Calculated properties

When S on O's site in InGaZnO4 [P2/m] (Ga and Zn ordered in rows, charge +1, spin 1/2, on the O site with 2 Ga and 2 Zn at a mean 2.03 Å, about Cs symmetry, nucleus: In with 6 O at 2.12 to 2.26 Å, 3.38 Å from the atom with the most spin) is calculated with DD-PBE0 on HSE06 geometries (remark: this charge is never the stable one), the e²Qq/h of ¹¹⁵In is 168 MHz and the Voronoi atomic spin population ρ is -0.002 electrons.